First-principles data

Formula & Case & Method & Remark & Intrinsic coercive field from the path's steepest slope (forward) [MV/cm] & Intrinsic coercive field from the path's steepest slope (backward) [MV/cm] \\
\hline
Hf0.5Zr0.5O2 (Pca2₁) & biaxially strained (0%) (001) film, single Hf16Zr16O64 SQS, coherent polarization reversal through the tetragonal structure & GGA-PBEsol & the same calculation in r2SCAN+rVV10 missed its lab check; real films switch at far lower fields & 14.1 & 14.0 \\
Pca2₁ ZrO2 with 6.25% Sc on cation sites, compensated by vacancies on 1.56% of O sites & -3% biaxially strained (001) film, disorder represented by a single Zr30Sc2O63 SQS, concerted polarization flip, polar and spacer layers exchanging roles & r²SCAN+rVV10 & this method missed its lab check; real films switch at far lower fields & 10.8 & 8.8 \\